Computed values

| Crystal | Space group | System | Theory | Remark | Result |
|---|---|---|---|---|---|
| NbC | Fm-3m, No. 225 | substitutional Cr on the Nb site (Cr_Nb) | RPBE on r²SCAN geometries | not checked against measurements; the ideal crystal is unstable in this method | solution energy of Cr relative to bulk Cr and bulk Nb 1.78 eV |
| Ni2Si | Pnma | interstitial S, most stable site, S taken from S2 gas | PBEsol on rescaled r²SCAN geometries | not checked against measurements; the small cell strains the interstitial, raising its energy | solution energy E_sol excluding zero-point energy 3.39 eV; impurity solution energy after r2SCAN zero-point correction 3.43 eV |
| Co_i in amorphous Y2O3 | - | +3 charge state, Fermi level at the middle of the gap, averaged over supercells using the most stable site in each | DD-PBE0 on r²SCAN geometries | not checked against measurements; a learned potential made the glass; the glass settled further in some cells | incorporation energy relative to an isolated Co atom -2.51 eV |
| TaN | P-62m | Pt on Ta's site, the lowest of the inequivalent sites, rich limits set by the pure elements or spontaneous vacancies, ignoring other compounds | RPBE on r²SCAN geometries | not checked against measurements; may not be converged with the cell's size | Pt impurity formation energy in the Ta-rich limit, referenced to bulk Pt 3.81 eV; Pt impurity formation energy in the N-rich limit, referenced to bulk Pt 1.84 eV |